Calculated properties

compound; space group; case; theory; surface energy [J/m2]
O13Ti8 (21-34); R-3, rhombohedral; -; r²SCAN; 0.87
CaPb2Sb2 (0001); R-3m, rhombohedral; -; r²SCAN+rVV10; 0.26
rock-salt SnSe; Fm-3m; (110) surface; r²SCAN+rVV10; 0.36
Ra3RuO6; C2/m; (11-3) surface; r²SCAN; 0.51
CaO3 (010); Aea2, orthorhombic; -; r²SCAN; 0.67
BaNi2Zn9 (112); I4_1/amd, tetragonal; non-spin-polarized; r²SCAN; 1.07
Ge8NiTh4 (103); Pmm2, orthorhombic; non-spin-polarized; r²SCAN; 1.13
GaLaPt2Si (103); P4/nmm, tetragonal; -; r²SCAN; 1.29